Computed values

* clean W(110) surface, surface W atom (bonded to 10 W, and to O and C of the adsorbate; 0.1 Å above the adsorbate-free surface's top heavy atom; one of 2 alike) beside reacted CO2 (split into CO (on W) and O (on W)), at a coverage of 0.88/nm²: r²SCAN+rVV10 (remark: other products may be lower) shortest W–W bond length 2.65 Å, d_max(W–W) 3.21 Å, tungsten–oxygen bond distance to the adsorbate 2.18 Å, tungsten–carbon bond distance to the adsorbate 2.20 Å